Computed values

RuCuAl$_4$ [No. 97]; GGA-PBEsol; lattice constant a: 5.943 Å; lattice constant c: 5.120 Å
HfZr$_3$N$_4$ [No. 221], C incorporated on the N sublattice (C$_\text{N}$) (next to 6 Zr), 1 in 32; LAK (remark: doubtful: it includes the strain energy of another functional's geometry); substitution energy: 1.40 eV
CuAl$_3$ [No. 12], (010) facet, 7.0 Å film; EAM (force field); surface energy: 1.27 J/m2
CdZnSn$_2$O$_6$ [No. 146]; GGA-PBE; elastic constant C44: 20.42 GPa; Poisson's ratio (Hill average): 0.367; longitudinal speed of sound in a polycrystal: 5.176 km/s; transverse speed of sound in a polycrystal: 2.373 km/s; elastic Debye temperature: 340.9 K
MnNbO$_4$ [No. 65], W incorporated on the Nb sublattice (W$_\text{Nb}$), 1 in 6; GGA-PBE (remark: doubtful: it includes the strain energy of another functional's geometry); substitution energy: 2.15 eV
TaWS4 [Cm], sheet, 1 layer; rVV10; work function: 5.89 eV
wolframite-type ScTaO$_4$ [No. 13], neutral Ta-on-Sc antisite (Ta$_\text{Sc}$), 24-atom cell; HSE06 hybrid DFT; computed widest gap near the Fermi level: 4.521 eV; computed gap between filled and empty levels: 0.561 eV; net spin moment of the cell: 2 μB; largest spin moment on one atom: 0.613 μB
Ti$_4$S$_4$TeSe$_3$, P incorporated on the Se sublattice (P$_\text{Se}$) in a sheet, 1 in 9; GGA-PBEsol; lattice constant a: 6.858 Å; height between the outermost atoms: 3.287 Å; mean distance from the doped site to its 3 nearest neighbours: 2.425 Å; change in area per atom: -0.530 %
GaAl3N4 [Cm], Ge substituting for Ga (site 1 of 2), 1 in 4; r2SCAN meta-GGA; substitution energy: 3.35 eV
TiNbO$_4$ [No. 65]; SevenNet-l3i5 (machine-learned potential); volume: 11.5 Å³/atom
Cd8TeS3Se4 [R3m]; GGA-PBEsol; volume: 27.6 Å³/atom
LiTi2O4 [Imm2], (010) surface, 8.0 Å film; r2SCAN+D3(BJ) (remark: doubtful: it includes the strain energy of another functional's geometry); surface energy: 1.09 J/m2